Computed values

PET-OMAD-S (machine-learned potential) run on hexagonal cobalt(II) sulfide, (101̄0)-oriented surface, 11.4 Å thick film finished: surface formation energy = 0.56 J/m^2